Calculations on InSc2S (space group R-3m) with DFT-r2SCAN yield a Drude plasma energy of 3.8 eV, a root-mean-square Fermi velocity of 0.48 ×10⁶ m/s, a total DOS at the Fermi level (both spins) of 0.49 per eV per atom, an electron-phonon coupling strength of 0.32, a transport e-ph coupling strength (λtr) of 0.37 and a λtr-weighted median phonon energy of 14 meV.
Calculations on Ru2BaP2 (space group I4/mmm) with DFT-r2SCAN yield a Drude plasma energy of 3.3 eV, a root-mean-square Fermi velocity of 0.51 ×10⁶ m/s, a total DOS at the Fermi level (both spins) of 0.33 per eV per atom, an electron-phonon coupling strength of 0.23, a transport e-ph coupling strength (λtr) of 0.24 and a λtr-weighted median phonon energy of 19 meV.
Calculations on In7Pd3 (space group Im-3m) with DFT-r2SCAN yield a Drude plasma energy of 4.9 eV, a root-mean-square Fermi velocity of 0.99 ×10⁶ m/s, an ω_log of 9.7 meV, a coupling-weighted RMS phonon energy of 12 meV, an Eliashberg function moment 2∫ω α²F(ω) dω of 35 meV² and a λ-weighted median phonon energy of 9.4 meV.
Calculations on Pt2Mo (space group Immm) with PBEsol+SOC yield a Drude plasma energy of 5.6 eV, a root-mean-square Fermi velocity of 0.54 ×10⁶ m/s, an ω_log of 17 meV, a coupling-weighted RMS phonon energy of 19 meV, an Eliashberg function moment 2∫ω α²F(ω) dω of 150 meV² and a λ-weighted median phonon energy of 18 meV.